DFT results

Formula & System & Method & QTAIM charge of a single O atom 4.0 Å away from the defect centre [e] & QTAIM charge of a single Hf atom 4.1 Å away from the defect centre [e] & QTAIM charge of a single Hf atom 4.4 Å away from the defect centre [e] & QTAIM charge of a single O atom 5.5 Å away from the defect centre [e] \\
\hline
monoclinic hafnium oxide & Sn_{Hf}-Ta_{Hf} complex, charge -1 & r²SCAN & -1.33 & 2.64 & 2.65 & -1.29 \\